First-principles data

## cubic CdTe, point defect Sb_Cd, 1/16 substitution
r2SCAN+D3(BJ) results
remark: doubtful
net spin moment of the cell: 0.926 μB

## Ni2SiO4 [#227], point defect Ga_Si, 25% Ga substitution
DFT (PBEsol) results
net spin moment of the cell: 15 μB
largest spin moment on one atom: 1.514 μB

## GaAlO3 [#8], point defect N_O (next to 3 Ga), 16.7% N substitution
rSCAN results
net spin moment of the cell: 1 μB
largest spin moment on one atom: 0.598 μB

## TaNbO5 [#6], point defect V_Nb^0, supercell of 28 atoms
DFT (PBE) results
remark: doubtful: the moment doesn't fit the electron count, so bands are partly filled on this k-mesh
net spin moment of the cell: 0.556 μB
largest spin moment on one atom: 0.241 μB

## LaTi2TaO8 [#119], point defect Ga_Ti (site 1 of 2), 1/6 substitution
DFT (PBE) results
remark: doubtful
net spin moment of the cell: 0.993 μB

## tetragonal spinel LiZnNbO4, point defect W_Nb, 1/4 substitution
DFT-LDA results
remark: doubtful
net spin moment of the cell: 0.099 μB
largest spin moment on one atom: 0.046 μB

## rock-salt AgCl, point defect Mn_Ag, 1/16 substitution
DFT (PBEsol) results
remark: doubtful: the moment doesn't fit the electron count, so bands are partly filled on this k-mesh
net spin moment of the cell: 4.963 μB
largest spin moment on one atom: 4.279 μB

## MgZn3O4 [Pm-3m], P substituting for O (next to 2 Mg and 4 Zn), 1 in 16
PBE+U results
remark: doubtful: the moment doesn't fit the electron count, so bands are partly filled on this k-mesh
net spin moment of the cell: 0.826 μB
largest spin moment on one atom: 0.185 μB

## gamma-Ge3N4, point defect V_Ge^0 (6-fold site), supercell of 28 atoms
SCAN results
net spin moment of the cell: 3.998 μB
largest spin moment on one atom: 0.476 μB

## kalsilite (KAlSiO4) [#173], point defect Al_i^0, supercell of 42 atoms
DFT (PBEsol) results
net spin moment of the cell: 1 μB
largest spin moment on one atom: 0.258 μB

## Ba2SrHf3O9 [#65], point defect Cl_O (site 4 of 4), 1/18 substitution
DFT (PBE) results
remark: doubtful
net spin moment of the cell: 0.163 μB
largest spin moment on one atom: 0.008 μB

## half-Heusler HfCoBi, point defect Fe_Co, 1/8 substitution
BLYP results
net spin moment of the cell: 1 μB
largest spin moment on one atom: 1.033 μB

## ordered Si2.5Ge0.5N4 [#6], point defect C_N (site 1 of 8), 1/16 substitution
DFT (PBEsol) results
net spin moment of the cell: 1 μB
largest spin moment on one atom: 0.382 μB

## W2S3Se [P-6m2], Ta substituting for W (site 3 of 3), 8.33% Ta
DFT-LDA results
remark: doubtful
net spin moment of the cell: 0.005 μB
largest spin moment on one atom: 0.001 μB

## α′-Ga2S3 [#9], point defect V_Ga^0 (site 1 of 2), supercell of 30 atoms
DFT (PBE) results
net spin moment of the cell: 1 μB
largest spin moment on one atom: 0.183 μB

## ordered In1.5Al0.5O3 [#146], point defect Hg_In (site 3 of 3), 1/12 substitution
rSCAN results
net spin moment of the cell: 1 μB
largest spin moment on one atom: 0.113 μB

## ordered In0.5Ga0.5Se [#164], point defect Fe_Ga, 12.5% Fe doping, -1.2% biaxial strain in the (0001) plane
r2SCAN+rVV10 results
remark: doubtful
net spin moment of the cell: 4.996 μB
largest spin moment on one atom: 3.636 μB

## ordered In0.5Ga0.25Al0.25P [#156], point defect V_P^0 (next to 3 Al and 1 In), supercell of 32 atoms
HSE03 results
remark: doubtful
net spin moment of the cell: 0.500 μB
largest spin moment on one atom: 0.036 μB

## In2PN [#115], point defect Si_P, 1/8 substitution
PW91 results
remark: doubtful
net spin moment of the cell: 0.207 μB
largest spin moment on one atom: 0.057 μB

## ordered Sn0.5Si0.5C [#156], point defect V_C^0 (site 1 of 6), supercell of 36 atoms
DFT (PBE) results
remark: doubtful: the moment doesn't fit the electron count, so bands are partly filled on this k-mesh
net spin moment of the cell: 1.621 μB
largest spin moment on one atom: 0.170 μB

## BN [Cmc21], neutral B interstitial, under +1% of biaxial strain in the (11-20) plane, 32-atom cell
DFT (PBEsol) results
net spin moment of the cell: 0.906 μB
largest spin moment on one atom: 0.330 μB

## stishovite (SiO2), point defect N_O, 6.25% N doping, +1% biaxial strain in the (001) plane
r2SCAN meta-GGA results
net spin moment of the cell: 1 μB
largest spin moment on one atom: 0.592 μB

## Ca2NI [#166], point defect V_I^0, supercell of 28 atoms
DFT (PBEsol) results
net spin moment of the cell: 1 μB
largest spin moment on one atom: 0.012 μB

## β-GaSe [#194], point defect Ga_Se^0, supercell of 32 atoms
r2SCAN meta-GGA results
remark: doubtful: the moment doesn't fit the electron count, so bands are partly filled on this k-mesh
net spin moment of the cell: 0.778 μB
largest spin moment on one atom: 0.124 μB

## AgCuIn2Te4 [#82], point defect Ge_In (site 1 of 2), 1/8 substitution
DFT (PBEsol) results
remark: doubtful
net spin moment of the cell: 0.451 μB
largest spin moment on one atom: 0.062 μB

## ordered Al0.5Ga0.5P [#115], point defect V_Ga^0, supercell of 32 atoms
DFT-LDA results
remark: doubtful: the moment doesn't fit the electron count, so bands are partly filled on this k-mesh
net spin moment of the cell: 1.811 μB
largest spin moment on one atom: 0.346 μB

## Al2CS [R3m], P substituting for C, 1 in 16
r2SCAN meta-GGA results
remark: doubtful
net spin moment of the cell: 0.000 μB
largest spin moment on one atom: 0.000 μB

## ordered Sc0.25Al0.75N [#156], point defect Pb_Al (site 1 of 3), 1/12 substitution
DFT (PBEsol) results
remark: doubtful
net spin moment of the cell: 0.125 μB
largest spin moment on one atom: 0.018 μB

## Mg3CdZn2Se6 [P3m1], neutral Mg vacancy (site 2 of 3), 36-atom cell
optB88-vdW results
remark: doubtful: the moment doesn't fit the electron count, so bands are partly filled on this k-mesh
net spin moment of the cell: 1.556 μB
largest spin moment on one atom: 0.422 μB

## YLuTa2O8 [#3], point defect Hf_Ta (site 2 of 2), 1/4 substitution
TPSS results
net spin moment of the cell: 1 μB
largest spin moment on one atom: 0.204 μB

## MnSe [#166], point defect I_Se, 1/14 substitution
DFT (PBE) results
remark: doubtful
net spin moment of the cell: 0.002 μB
largest spin moment on one atom: 4.146 μB

## ScTaO4 [#119], point defect N_O (next to 1 Sc and 2 Ta), 1/20 substitution
DFT (PBEsol) results
net spin moment of the cell: 1 μB
largest spin moment on one atom: 0.536 μB